{"formula": "KGa3", "sg": "F222", "case": "Pb incorporated on the Ga sublattice (PbGa) (4-fold site), 1 in 18", "xc": "DFT-PBEsol", "ΔE_sub [eV]": 1.08}
{"formula": "Fe3Al2Si3", "sg": "P-1", "case": "Ga substituting for Al (15-fold site), 1 in 8", "xc": "PET-OMat-S (machine-learned potential)", "ΔE_sub [eV]": 0.50}
{"formula": "ZrTe", "sg": "P-6m2", "case": "P substituting for Te, 1 in 18", "xc": "DFT-HSE06", "remark": "doubtful: it includes the strain energy of another functional's geometry", "ΔE_sub [eV]": -0.46}
{"formula": "A15 Nb3Sn", "case": "Bi incorporated on the Sn sublattice (BiSn), 1 in 8", "xc": "PET-OMAD-S (machine-learned potential)", "ΔE_sub [eV]": 0.61}